Simulation summary

[optB88-vdW] Cu2CoCrO4 in C2/m, monoclinic, Cl atom occupying an O lattice site (Cl_O) (next to 3 Co and 1 Cu), substitution level 1/16: computed largest spacing between adjacent energy levels near the Fermi level = 0.447 eV, computed E_gap (HOMO-LUMO) = 0.000 eV
[optB86b-vdW] NbWMo2 in Immm, orthorhombic, (100) slab, 9.5 Å slab: D(E) averaged from about 0.2 eV below to about 0.2 eV above E_F = 0.989 states/eV per atom
[GGA-PBEsol] La2PtPd2 in Immm, orthorhombic, (100) slab, 12.4 Å slab: specific surface energy = 1.27 J/m²
[r²SCAN+rVV10] Pd12GaSb3 in P4/mmm: D(E) averaged from about 0.4 eV below to about 0.4 eV above E_F = 0.448 states/eV per atom
[GGA-PBEsol] W3Mo3RhPt in P-4m2, tetragonal, neutral Rh-on-Pt antisite defect (Rh_Pt), 32-atom supercell: D(E) averaged from about 0.4 eV below to about 0.4 eV above E_F = 0.940 states/eV per atom
[GGA-PBEsol] BaCaGa2Si2 in P6_3/mmc, hexagonal, neutral Si-on-Ga antisite defect (Si_Ga), 36-atom supercell: D(E) averaged from about 0.4 eV below to about 0.4 eV above E_F = 0.350 states/eV per atom
[optB88-vdW] Cs2NaScH6, (110) surface slab, thickness ≈ 9 Å: IP = 5.18 eV
[HSE] Al3B2P4As in Cm, monoclinic, Ge atom occupying an Al lattice site (Ge_Al) (next to 1 As and 3 P), substitution level 1/21 (remark: doubtful: the cell isn't fully relaxed): computed largest spacing between adjacent energy levels near the Fermi level = 1.190 eV, computed E_gap (HOMO-LUMO) = 0.000 eV